{"formula": "Ni2AuInSb", "sg": "P3m1", "case": "(11-20) surface, 8.5 Å film", "xc": "r2SCAN-L", "electronic DOS in a window of about ±0.2 eV centered on the Fermi energy [states/eV per atom]": 0.552}
{"formula": "YPdAs", "sg": "Pnma", "xc": "r2SCAN+D3(BJ)-ATM", "atomic volume [Å³/atom]": 19.0}
{"formula": "CoCu4", "case": "thin film exposing the (0001) face, about 10 Å thick ({111} on the underlying cubic axes), with Ag for the outermost Cu", "xc": "rVV10+SOC", "magnetic moment [μB per atom]": 0.30}
{"formula": "Hf2NbGa", "sg": "P4/mmm", "case": "(110) surface, 4.9 Å film", "xc": "BEEF-vdW", "electronic DOS in a window of about ±0.2 eV centered on the Fermi energy [states/eV per atom]": 1.202}
{"formula": "TaMoN", "sg": "P4/nmm", "case": "Hf_Mo defect, 1 in 8", "xc": "r2SCAN+SOC", "electronic DOS in a window of about ±0.4 eV centered on the Fermi energy [states/eV per atom]": 0.305}
{"formula": "MoW2ZrS6Te2", "sg": "Imm2", "xc": "r2SCAN", "remark": "doubtful: it includes the strain energy of another functional's geometry", "E_f [eV per atom]": -0.83}
{"formula": "Rb2CdCl2Br2", "sg": "I4/mmm", "xc": "LDA", "remark": "doubtful: it includes the strain energy of another functional's geometry", "E_f [eV per atom]": -1.69}
{"formula": "BaCa2Mg2In2", "sg": "R-3m", "xc": "HSE06", "electronic DOS in a window of about ±0.2 eV centered on the Fermi energy [states/eV per atom]": 0.264}